Simulation summary

According to HSE, Y(OH)2F (P21/m) has a computed minimum direct energy gap of 6.54 eV. According to r2SCAN+U, Mn2SnO4 spinel has a largest local moment of 4.23 Bohr magnetons, a μ_0M_s of 0.00 T and an E(lowest non-FM order) − E(FM) of -33.3 meV per magnetic atom. Measurements on it find a saturation moment per atom of 0.0529 μB (inverse spinel, low temperature, canted spins). According to r²SCAN, La3Ir2Au (R-3c) has a cell volume per atom of 26.5 Å3/atom. According to r²SCAN, Rb2AgO2 (Immm) has a magnetic moment per atom of 0.00 μB/atom. According to r2SCAN+rVV10, K2AgCuCl6 (P21/c) has a theoretical density of 3.24 g/cm^3, an E_hull (compound itself excluded from the hull) of 4 meV atom⁻¹, a cohesive energy E_c of 3.07 eV atom⁻¹ and a D(E_F) of 0.19 per eV per atom. According to HSE, Pd3As5Br21 (P-1) has a computed electronic band gap of 2.45 eV. At the GGA-PBE level, Li3(SO4)Br (P63mc) shows a magnetic moment per atom of 0.00 μB/atom. According to r²SCAN, GdBiThO2 (Cmce) has a cell volume per atom of 20.7 Å3/atom. According to the RPA on formation and cohesion (on PBEsol's orbitals), Li2SrCa2O4 (R-3m) has a formation energy in the random phase approximation of -2.72 eV atom⁻¹ and a RPA atomization energy per atom of 4.61 eV atom⁻¹. According to r²SCAN, KCaCo4As4 (P4/mmm) has a cell volume per atom of 18.2 Å3/atom. According to r²SCAN, Yb2Al3Sn3 (Immm) has a cell volume per atom of 21.9 Å3/atom. According to r2SCAN+U, perovskite TlMnF3 has an E_AFM − E_FM at the same geometry of -25.9 meV per magnetic atom, a Δ(E_AFM − E_FM) per +1% volumetric strain of 1.45 meV per magnetic atom, a volume change on going from antiparallel to parallel spin order of 0.40 %, a local moment size ratio m_FM/m_AFM of 1.00, a relative decrease in the AFM stabilization energy for a 1% volume expansion of 5.6 % and an energy difference E_FM − E_AFM at the same geometry of 26 meV per magnetic atom.